Simulation summary

Within DFT-PBE, the (101̄0) facet of BiMn [P6₃/mmc] (14.9 Å film) is found to have an electronic DOS in a window of about ±0.2 eV centered on the Fermi energy of 0.471 states/eV per atom, a spin polarization around the Fermi energy of -11.85 % and a maximum local spin moment of 3.649 Bohr magnetons.